Computed values

| crystal | case | method | remark | result |
|---|---|---|---|---|
| amorphous HfO2 surface with an OH density of 6.7 nm⁻² | reaction [C4H10O3P]H* + Hf(MeCp)2Me(OMe) → [C4H10O3P]Hf(MeCp)2(OMe)* + CH4 (Hf(MeCp)2Me(OMe) = methoxo(methyl)bis(methylcyclopentadienyl)hafnium) at a full inhibitor layer of butylphosphonic acid (bound by BuPO3H2 + OH* → PC4H10O3* + H2O; 3.3 per nm²), 1.19 nm² supercell, gas pressure 10 Pa | transition-state theory on rev-vdW-DF2//r²SCAN+rVV10 | not checked against measurements; one patch of a glass that a learned potential made; other bonds change too; with estimated vibrations | log10 of the net rate per site in s⁻¹ at 150 °C, for this reaction in the absence of competing ones -5.3; log10 of the net rate per site in s⁻¹ at 250 °C, for this reaction in the absence of competing ones -4.8; log10 of the net rate per site in s⁻¹ at 350 °C, for this reaction in the absence of competing ones -4.5 |
| amorphous SiO2 surface with an OH density of 4.1 nm⁻² | reaction O-[C4H12NSi]* + MoO2Cl2 → O-MoOCl2(O[C4H12NSi])* at a full inhibitor layer of bis(dimethylamino)dimethylsilane (bound by SiMe2(NMe2)2 + H* → SiC4H12N* + C2H7N; 2.1 per nm²), less one molecule per cell,, 1.45 nm² supercell, gas pressure 10 Pa | transition-state theory on HSE06-D3(BJ)//r²SCAN+rVV10 | not checked against measurements; from a constrained structure, not a true saddle; one patch of a glass that a learned potential made; the product can fall back, so it assumes a further step that takes 1 s; the reference layer relaxed to a lower form; the slab has a lower form; with estimated vibrations | log10 of the net rate per site in s⁻¹ at 250 °C, for this reaction in the absence of competing ones -10.6; log10 of the net rate per site in s⁻¹ at 400 °C, for this reaction in the absence of competing ones -10.9; log10 of the net rate per site in s⁻¹ at 550 °C, for this reaction in the absence of competing ones -11.4 |
| bare (0001) face of ruthenium | reaction Ru(dmbd)(CO)3 → Ru(dmbd)(CO)2* + CO* (Ru(dmbd)(CO)3 = tricarbonyl(2,3-dimethylbutadiene)ruthenium) at a full inhibitor layer of ethanol (bound by EtOH → C2H5O* + ½ H2; 5.7 per nm²), less one molecule per cell,, 1.57 nm² supercell, gas pressure 10 Pa | transition-state theory on r²SCAN+rVV10 | not checked against measurements; from a constrained structure, not a true saddle; the inhibitors move aside, over an unknown barrier; the rate leaves out the wait in a deeper state, so may be far too fast; the top may be a constrained point on the way into the layer; with estimated vibrations | log10 of the net rate per site in s⁻¹ at 150 °C, for this reaction in the absence of competing ones -11.7; log10 of the net rate per site in s⁻¹ at 250 °C, for this reaction in the absence of competing ones -10.0; log10 of the net rate per site in s⁻¹ at 350 °C, for this reaction in the absence of competing ones -8.7 |
| amorphous TiO2 surface with an OH density of 4.1 nm⁻² | reaction O-[C6H11]* + MoO2Cl2 → O-MoOCl2(O[C6H11])* at a full inhibitor layer of 3-hexyne (bound by hexyne + H* → C6H11*; 2.7 per nm²), less one molecule per cell,, 1.46 nm² supercell, gas pressure 10 Pa | transition-state theory on optB88-vdW//r²SCAN+rVV10 | not checked against measurements; one patch of a glass that a learned potential made; the product can fall back, so it assumes a further step that takes 1 s; with estimated vibrations | log10 of the net rate per site in s⁻¹ at 250 °C, for this reaction in the absence of competing ones -6.7; log10 of the net rate per site in s⁻¹ at 400 °C, for this reaction in the absence of competing ones -5.5; log10 of the net rate per site in s⁻¹ at 550 °C, for this reaction in the absence of competing ones -6.5 |
| amorphous Si3N4 with surface densities of 4.3 NH2 and 4.3 NH per nm² | reaction [C2H2N3]* + Mo(CO)6 → [C2H2N3]Mo(CO)5* + CO at a full inhibitor layer of 1,2,4-triazole (bound by triazole + NH2* → C2H2N3* + NH3; 3.4 per nm²), 1.16 nm² supercell, gas pressure 10 Pa | transition-state theory on r²SCAN+rVV10 | not checked against measurements; its edge-sharing tetrahedra may be unusually reactive; one patch of a glass that a learned potential made; the slab has a lower form; with estimated vibrations | log10 of the net rate per site in s⁻¹ at 150 °C, for this reaction in the absence of competing ones -7.9; log10 of the net rate per site in s⁻¹ at 250 °C, for this reaction in the absence of competing ones -6.3; log10 of the net rate per site in s⁻¹ at 350 °C, for this reaction in the absence of competing ones -5.2 |
| amorphous Al2O3 with 7.2 OH per nm² | reaction O-H* + WCl5 → O-WCl4* + HCl at a full inhibitor layer of (dimethylamino)trimethylsilane (bound by SiMe3(NMe2) + H* → SiC3H9* + C2H7N; 2.7 per nm²), less one molecule per cell,, 1.11 nm² cell, gas at 10 Pa | transition-state theory on rev-vdW-DF2//r²SCAN+rVV10 | not checked against measurements; an unconfirmed saddle; one patch of a glass that a learned potential made; the slab has a lower form; with estimated vibrations | log10 of the net rate per site in s⁻¹ at 250 °C, for this reaction in the absence of competing ones 4.1; log10 of the net rate per site in s⁻¹ at 400 °C, for this reaction in the absence of competing ones 4.0; log10 of the net rate per site in s⁻¹ at 550 °C, for this reaction in the absence of competing ones 4.0 |
| bare (110) face of molybdenum | reaction Mo(NMe2)4 → C8H23MoN4* + H* (by C-H scission; Mo(NMe2)4 = tetrakis(dimethylamido)molybdenum) at a full inhibitor layer of butanethiol (bound by BuSH → C4H9S* + ½ H2; 5.9 per nm²), 1.54 nm² supercell, gas pressure 10 Pa | transition-state theory on r²SCAN+rVV10 | not checked against measurements; a structure isn't fully relaxed; from a constrained structure, not a true saddle; its electronic state is in doubt; the final products' energy is unknown; the inhibitors move aside, over an unknown barrier; with estimated vibrations | log10 of the net rate per site in s⁻¹ at 150 °C, for this reaction in the absence of competing ones -78.9; log10 of the net rate per site in s⁻¹ at 250 °C, for this reaction in the absence of competing ones -64.9; log10 of the net rate per site in s⁻¹ at 350 °C, for this reaction in the absence of competing ones -55.3 |
| amorphous MoO3 with an OH density of 4.1 nm⁻², as a model of native Mo oxide | reaction aniline → NHPh* + H* (by N-H scission), 1.46 nm² supercell, gas pressure 10 Pa | transition-state theory on optB88-vdW//r²SCAN+rVV10 | r2SCAN+rVV10 missed its lab check on sticking probabilities; a spin crossing wasn't calculated; an electron probably moves on adsorption; its electronic state is in doubt; one patch of a glass that a learned potential made; the adsorbed molecule is an ion; the path was followed in a higher electronic state; the product can fall back, so it assumes a further step that takes 1 s; with estimated vibrations | log10 of the net rate per site in s⁻¹ at 150 °C, for this reaction in the absence of competing ones -8.3; log10 of the net rate per site in s⁻¹ at 250 °C, for this reaction in the absence of competing ones -9.1; log10 of the net rate per site in s⁻¹ at 350 °C, for this reaction in the absence of competing ones -9.9; log10 of the net rate per site in s⁻¹ at 450 °C, for this reaction in the absence of competing ones -10.4 |
| bare TiN(100) | reaction Mo(NMe2)4 → C8H23MoN4* + H* (by C-H scission, on the surface's metal atoms; Mo(NMe2)4 = tetrakis(dimethylamido)molybdenum) at a full inhibitor layer of butanethiol (bound by BuSH → C4H9S* + ½ H2; 5.6 per nm²), less one molecule per cell,, 1.78 nm² cell, gas at 10 Pa | transition-state theory on r²SCAN+rVV10 | not checked against measurements; from a constrained structure, not a true saddle; its electronic state is in doubt; the final products' energy is unknown; the inhibitors move aside, over an unknown barrier; the reference layer relaxed to a lower form; with estimated vibrations | log10 of the net rate per site in s⁻¹ at 150 °C, for this reaction in the absence of competing ones -44.2; log10 of the net rate per site in s⁻¹ at 250 °C, for this reaction in the absence of competing ones -37.1; log10 of the net rate per site in s⁻¹ at 350 °C, for this reaction in the absence of competing ones -32.2 |
| bare (111) face of copper | reaction benzotriazole → C6H5N3* (with its ring open), 0.88 nm² supercell, gas pressure 10 Pa | transition-state theory on rev-vdW-DF2//r²SCAN+rVV10 | this method missed its lab check on sticking probabilities; the product can fall back, so it assumes a further step that takes 1 s; with estimated vibrations | log10 of the net rate per site in s⁻¹ at 150 °C, for this reaction in the absence of competing ones -9.3; log10 of the net rate per site in s⁻¹ at 250 °C, for this reaction in the absence of competing ones -10.1; log10 of the net rate per site in s⁻¹ at 350 °C, for this reaction in the absence of competing ones -10.7; log10 of the net rate per site in s⁻¹ at 450 °C, for this reaction in the absence of competing ones -11.0 |
| bare (110) face of tungsten | reaction SiH2(NEt2)2 → SiH(NEt2)2* + H* (SiH2(NEt2)2 = bis(diethylamino)silane) at a full inhibitor layer of (dimethylamino)trimethylsilane (bound by SiMe3(NMe2) → SiC5H14N* + ½ H2; 2.0 per nm²), 1.48 nm² supercell, gas pressure 10 Pa | transition-state theory on rev-vdW-DF2//r²SCAN+rVV10 | not checked against measurements; from a constrained structure, not a true saddle; the inhibitors move aside, over an unknown barrier; the top may be a constrained point on the way into the layer; with estimated vibrations | log10 of the net rate per site in s⁻¹ at 150 °C, for this reaction in the absence of competing ones -5.3; log10 of the net rate per site in s⁻¹ at 250 °C, for this reaction in the absence of competing ones -4.8; log10 of the net rate per site in s⁻¹ at 350 °C, for this reaction in the absence of competing ones -4.5 |
| bare NiSi(010), in the setting Pnma, whose b is the shortest axis | reaction Ru(tmm)(CO)3 → Ru(tmm)(CO)2* + CO* (Ru(tmm)(CO)3 = tricarbonyl(trimethylenemethane)ruthenium) at a full inhibitor layer of aniline (bound by aniline → C6H6N* + H*; 2.7 per nm²), less one molecule per cell,, 1.13 nm² cell, gas at 10 Pa | transition-state theory on rev-vdW-DF2//r²SCAN+rVV10 | not checked against measurements; from a constrained structure, not a true saddle; other bonds change too; the product can fall back, so it assumes a further step that takes 1 s; the slab has a lower form; the top may be a constrained point on the way into the layer; with estimated vibrations | log10 of the net rate per site in s⁻¹ at 150 °C, for this reaction in the absence of competing ones -5.0; log10 of the net rate per site in s⁻¹ at 250 °C, for this reaction in the absence of competing ones -5.0; log10 of the net rate per site in s⁻¹ at 350 °C, for this reaction in the absence of competing ones -6.6 |